CuPN2 (I-42d, tetragonal) was studied in r2SCAN, where its ΔE_hull equals 16 meV per atom, its energy of cohesion equals 4.48 eV atom⁻¹ and its D_calc equals 5.32 g/cm3.
Within r2SCAN, the (001) surface of RuBa2O2Se2 (C2/m, monoclinic) (BaSe termination above O) is found to have a mean of the two principal surface stresses (tension positive) of 0.7 N/m.
N on S's site in Cu2MgSiS4 (I-42m) was studied in r2SCAN with HSE06 band edges (remark: further charges may be stable), where its E(0/1−) - E_VBM equals 0.77 eV and its E_CBM - E(0/1−) equals 2.20 eV.
Within HSE06, the (10-1) surface of MnNiLa2O6 (P21/c, monoclinic) (O termination above O and O, from the bulk band edges) is found to have a valence band maximum below the vacuum level of 6.40 eV.
Ba at the Mo position (Ba_Mo) in 2H-MoS2 (P63/mmc, hexagonal) was studied in r2SCAN+rVV10 with HSE06 band edges (remark: further charges may be stable), where its E(1+/0) - E_VBM equals 0.08 eV, its E_CBM - E(1+/0) equals 1.40 eV, its E(0/1−) - E_VBM equals 0.37 eV, its E_CBM - E(0/1−) equals 1.11 eV, its E(1−/2−) - E_VBM equals 1.19 eV and its E_CBM - E(1−/2−) equals 0.28 eV.
Within r2SCAN, the (110) surface of pseudowollastonite-type SrGeO3 (C2/c, monoclinic) (a half layer of SrO2 termination above O) is found to have an outward shift δz of outer O atoms with respect to mid-slab of -0.08 angstrom and an outward shift δz of outer Sr atoms with respect to mid-slab of -0.20 angstrom.
The (100) surface of In2Co3O8 (C2/m, monoclinic) (In termination above 4 O) was studied in r2SCAN, where its site-projected magnetic moment of the outermost Co atoms equals 0.26 μB.
Within r2SCAN, a dilute Fe solute in L12 TiAl3 (Pm-3m) (remark: it replaces Al) is found to have a solution enthalpy at the solid solubility limit of -0.31 eV, a volume difference relative to the pure host of -5.0 Å³ per solute atom and an impurity moment μ_imp of 2.5 μB.
Within r2SCAN, an isolated Cu solute atom in Al3Ru4B2 (P4/mmm, tetragonal) (remark: it replaces Al) is found to have a solution enthalpy at the solid solubility limit of 0.31 eV and a volume difference relative to the pure host of -1.0 Å³ per solute atom.
The (112) surface of SnZnAu2Sr (I-4m2, tetragonal) (Au termination above SrZnSn) was studied in r2SCAN, where its mean of the two principal surface stresses (tension positive) equals 1.1 N/m.
Within r2SCAN with HSE06 band edges, an O vacancy (V_O) in PbFCl-type NdOCl (remark: further charges may be stable) is found to have a full width at half maximum of the emission band at 300 K for hole capture at charge +1 of 0.59 eV.
A disordered solid solution of Ta0.75Zr2.25AlC2 (P63/mmc, hexagonal) was studied in r2SCAN, where its mixing enthalpy ΔH_mix equals -6.0 meV per atom, its alloy interaction parameter equals -0.064 eV per shared site, its D_calc equals 7.14 g/cm3 and its excess volume over the linear Vegard interpolation between end members equals -0.5 %.
Ni at the Sr position (Ni_Sr) in cubic TiSrO3 (Pm-3m, cubic) was studied in HSE06 (remark: The perfect crystal gains by a distortion that a defect or a carrier set off in another calculation, so it is probably unstable at 0 K, and these numbers are for the undistorted form), where its E(2+/1+) - E_VBM equals 0.21 eV, its E_CBM - E(2+/1+) equals 3.12 eV, its E(1+/0) - E_VBM equals 1.14 eV, its E_CBM - E(1+/0) equals 2.20 eV, its E(0/1−) - E_VBM equals 2.88 eV and its E_CBM - E(0/1−) equals 0.46 eV.
The (100) surface of In7AlSb8 (F-43m) (ending in half a plane of In over 4 Sb, from the bulk band edges) was studied in HSE06, where its electron affinity (EA) equals 4.03 eV.
Within RPA+ on r2SCAN's orbitals, Ru migration by the interstitial mechanism in HfO2 (polar orthorhombic, charge +2) (remark: this method missed its lab check) is found to have an energy barrier to migration along [0 0 1] of 3.60 eV.
F on O's site next to a vacancy of Sc in cubic Sc2O3 (Ia-3) was studied in HSE06 (remark: shallow levels aren't counted), where its most negative stable charge state equals -2 e.
A Sn self-interstitial (Sn_i) in Ruddlesden-Popper SnSr2O4 (I4/mmm, tetragonal) was studied in r2SCAN with HSE06 band edges (remark: further charges may be stable), where its E(4+/2+) - E_VBM equals 1.85 eV, its E_CBM - E(4+/2+) equals 2.66 eV, its E(2+/1+) - E_VBM equals 3.91 eV, its E_CBM - E(2+/1+) equals 0.60 eV, its E(1+/0) - E_VBM equals 3.92 eV and its E_CBM - E(1+/0) equals 0.59 eV.
Within r2SCAN with HSE06 band edges, O vacancy in ZnZrNb2O8 (P2) (site 2e at 0.28 0.8 0.81) (remark: further charges may be stable) is found to have a full width at half maximum of the emission band at 300 K for hole capture at charge +1 of 0.66 eV.
Within PBE0, the vacancy-vacancy pair (V_O–V_O) in bixbyite Y2O3 is found to have an association energy for (V_O-V_O)⁴⁺ from V_O²⁺ + V_O²⁺ (isolated defects minus complex) of -0.98 eV, an association energy for (V_O-V_O)³⁺ from V_O¹⁺ + V_O²⁺ (isolated defects minus complex) of -0.41 eV, an association energy for (V_O-V_O)²⁺ from V_O¹⁺ + V_O¹⁺ (isolated defects minus complex) of -0.08 eV, an association energy for (V_O-V_O)¹⁺ from V_O⁰ + V_O¹⁺ (isolated defects minus complex) of 0.44 eV, an association energy for (V_O-V_O)⁰ from V_O⁰ + V_O⁰ (isolated defects minus complex) of 0.05 eV and an association energy for (V_O-V_O)¹⁻ from V_O¹⁻ + V_O⁰ (isolated defects minus complex) of 0.22 eV.
Within HSE06, the H-F pair (H_i–F_i) in wurtzite GaN (P63mc, hexagonal) (remark: F_i–H_i(+2) can rearrange into a lower defect; F_i–H_i can rearrange into a lower defect) is found to have a net spin moment at charge +2 of 0 μB.
Within r2SCAN, the (010) surface of Au3RuLa4 (Pm, monoclinic) (La2Au2 termination above La2RuAu) is found to have a vacuum work function of 3.10 eV.
Within r2SCAN+rVV10 with HSE06 band edges, F on S's site in tetradymite (Bi2Te2S) (R-3m) (in the growth that favours it most) (remark: further charges may be stable) is found to have a defect formation energy ΔHD,q (q = +1, EF = EV) of 0.14 eV, a defect formation energy ΔHD,q (q = 0, EF = EV) of 0.92 eV and a defect formation energy ΔHD,q (q = -1, EF = EV) of 2.25 eV.
Within HSE06, the (10-12) surface of SrBi2O6 (P63/mcm) (ending in O over O and Bi, from the bulk band edges) is found to have an electron affinity (EA) of 5.68 eV.
Within r2SCAN, the (100) surface of Y4ON3 (Pm-3m) (ending in Y2N2 over Y2ON and, on the other side, ending in Y2ON over Y2N2) is found to have a mean surface excess energy per unit area of 1.17 J/m² and a mean direction-averaged surface stress (tensile positive) of 2.5 N/m.